amorphous Si0.475C0.163N0.362:H (20 at.% H, 2.526 g/cc) | r²SCAN+rVV10 (remark: a learned potential made the glass) | Young's modulus 182.291 GPa | mean bond length 1.818 Å | formation energy -0.511 eV/atom | pressure -3.542 GPa
amorphous SiN (atomic ratio Si:N = 79:21, 2.633 g/cc) | r²SCAN+rVV10 (remark: a learned potential made the glass) | Young's modulus 144.586 GPa | mean coordination 3.804 | mean bond length 2.148 Å | formation energy -0.138 eV/atom | pressure 2.620 GPa
amorphous Si0.288C0.315N0.397:H (27 at.% H, 2.923 g/cc) | r²SCAN+rVV10 (remark: a learned potential made the glass) | Young's modulus 259.184 GPa | mean coordination 3.549 | mean bond length 1.667 Å | formation energy -0.392 eV/atom | pressure 17.921 GPa
amorphous B0.444C0.556:H (37 at.% H, 2.288 g/cc) | r²SCAN+rVV10 (remark: a learned potential made the glass) | Young's modulus 292.980 GPa | mean coordination 4.398 | mean bond length 1.615 Å | formation energy 0.249 eV/atom | pressure 22.620 GPa
amorphous Si–C–O–H (11 at.% Si, 59 at.% C, 10 at.% O and 20 at.% H, 2.711 g/cc) | r²SCAN+rVV10 (remark: a learned potential made the glass) | Young's modulus 281.484 GPa | mean coordination 3.430 | mean bond length 1.590 Å | formation energy -0.102 eV/atom | pressure 12.295 GPa
amorphous SiC (atomic ratio Si:C = 72:28, 2.130 g/cc) | r²SCAN+rVV10 (remark: a learned potential made the glass) | Young's modulus 110.005 GPa | mean bond length 2.133 Å | formation energy 0.369 eV/atom | pressure -5.549 GPa
amorphous SiCN (atomic ratio Si:C:N = 45:16:39, 2.666 g/cc) | r²SCAN+rVV10 (remark: a learned potential made the glass) | Young's modulus 226.116 GPa | mean bond length 1.819 Å | formation energy -0.589 eV/atom | pressure -9.279 GPa
amorphous Si:H (12 at.% H, 2.372 g/cc) | r²SCAN+rVV10 (remark: a learned potential made the glass) | Young's modulus 115.244 GPa | mean bond length 2.331 Å | formation energy 0.250 eV/atom | pressure 3.973 GPa
amorphous C60H40 at 2.618 g/cm³ | r²SCAN+rVV10 (remark: a learned potential made the glass) | Young's modulus 470.579 GPa | mean coordination 3.813 | mean bond length 1.499 Å | formation energy 0.299 eV/atom | pressure 35.667 GPa
amorphous B0.759N0.241:H (17 at.% H, 2.378 g/cc) | r²SCAN+rVV10 (remark: a learned potential made the glass) | Young's modulus 331.568 GPa | mean coordination 4.776 | mean bond length 1.687 Å | formation energy -0.282 eV/atom | pressure 4.168 GPa
amorphous Si62N32H6 at 2.383 g/cm³ | r²SCAN+rVV10 (remark: a learned potential made the glass) | Young's modulus 138.921 GPa | mean coordination 3.627 | mean bond length 2.030 Å | formation energy -0.436 eV/atom | pressure -3.395 GPa
amorphous SiCN (atomic ratio Si:C:N = 41:29:30, 2.625 g/cc) | r²SCAN+rVV10 (remark: a learned potential made the glass) | Young's modulus 223.109 GPa | mean coordination 3.463 | mean bond length 1.798 Å | formation energy -0.296 eV/atom | pressure -6.981 GPa
amorphous Si0.895C0.105:H (24 at.% H, 2.357 g/cc) | r²SCAN+rVV10 (remark: a learned potential made the glass) | Young's modulus 109.829 GPa | mean coordination 4.004 | mean bond length 2.275 Å | formation energy 0.206 eV/atom | pressure 5.806 GPa
amorphous Si90N10 at 2.528 g/cm³ | r²SCAN+rVV10 (remark: a learned potential made the glass) | Young's modulus 126.759 GPa | mean bond length 2.249 Å | formation energy 0.093 eV/atom | pressure 3.356 GPa
amorphous Si0.08B0.92:H (25 at.% H, 1.876 g/cc) | r²SCAN+rVV10 (remark: a learned potential made the glass) | Young's modulus 147.925 GPa | mean coordination 5.814 | mean bond length 1.812 Å | formation energy 0.116 eV/atom | pressure 1.070 GPa
amorphous Si0.2C0.529N0.271:H (15 at.% H, 3.127 g/cc) | r²SCAN+rVV10 (remark: a learned potential made the glass) | Young's modulus 377.154 GPa | mean coordination 3.641 | mean bond length 1.618 Å | formation energy -0.054 eV/atom | pressure 19.437 GPa
amorphous SiN (atomic ratio Si:N = 81:19, 2.563 g/cc) | r²SCAN+rVV10 (remark: a learned potential made the glass) | Young's modulus 142.620 GPa | mean coordination 3.827 | mean bond length 2.171 Å | formation energy -0.102 eV/atom | pressure 1.383 GPa
amorphous Si0.798N0.202:H (16 at.% H, 2.361 g/cc) | r²SCAN+rVV10 (remark: a learned potential made the glass) | Young's modulus 117.734 GPa | mean coordination 3.796 | mean bond length 2.155 Å | formation energy -0.118 eV/atom | pressure 1.343 GPa
amorphous Si0.813C0.187:H (25 at.% H, 2.013 g/cc) | r²SCAN+rVV10 (remark: a learned potential made the glass) | Young's modulus 81.753 GPa | mean bond length 2.232 Å | formation energy 0.198 eV/atom | pressure -1.453 GPa
amorphous Si0.433C0.567:H (33 at.% H, 2.379 g/cc) | r²SCAN+rVV10 (remark: a learned potential made the glass) | Young's modulus 190.236 GPa | mean bond length 1.874 Å | formation energy 0.006 eV/atom | pressure 1.536 GPa
amorphous B0.319C0.447N0.234:H (6 at.% H, 3.094 g/cc) | r²SCAN+rVV10 (remark: a learned potential made the glass) | Young's modulus 579.435 GPa | mean coordination 3.815 | mean bond length 1.539 Å | formation energy 0.026 eV/atom | pressure 23.789 GPa
amorphous B–C–N (39 at.% B, 22 at.% C and 39 at.% N, 2.855 g/cc) | r²SCAN+rVV10 (remark: a learned potential made the glass) | Young's modulus 421.238 GPa | mean coordination 3.468 | mean bond length 1.510 Å | formation energy -0.467 eV/atom | pressure 5.985 GPa
amorphous B49C24H17N10 at 2.634 g/cm³ | r²SCAN+rVV10 (remark: a learned potential made the glass) | Young's modulus 383.803 GPa | mean coordination 4.477 | mean bond length 1.634 Å | formation energy 0.096 eV/atom | pressure 18.764 GPa
amorphous Si0.487N0.513:H (24 at.% H, 2.802 g/cc) | r²SCAN+rVV10 (remark: a learned potential made the glass) | Young's modulus 201.934 GPa | mean bond length 1.760 Å | formation energy -0.713 eV/atom | pressure 6.087 GPa